DFT results

Q: What does PBEsol give for a sheet of ZrSnSe3S?
A: The energy of mixing from ZrSnS4 and ZrSnSe4 as such sheets is -4.816 meV/atom.

Task: estimate the MACE-MPA-0 (machine-learned potential) result for a neutral Si-site vacancy (VSi) (site 3 of 5) in C1 Si14 Sn1 [P4̄2m] (supercell size: 32 atoms, reference: pure elements).
Answer: formation energy 2.25 eV

Q: What does PBE give for L12 FeCu₃ (remark: not the ground state)?
A: The largest spin moment on one atom is 2.549 μB.

Q: What does PBE give for Hf1 O4 Ti1 [I4₁md]?
A: The density is 6.872 g/cm³, the mean distance to the nearest neighbour is 1.983 Å, the lattice constant a is 6.731 Å, the lattice constant c is 6.195 Å and the mean distance from Hf to its 6 nearest neighbours is 2.081 Å.
Experiment gives Hf1 O4 Ti1 (Pbcn) a density of 7.21 g/cm³.